Simulation summary

## Li3La5Ti6Nb2O26 (P2)
r²SCAN results
net magnetization: 0.00 μB per atom

## Cu12Be3Si4 (I-43d)
r²SCAN results
net magnetization: 0.00 μB per atom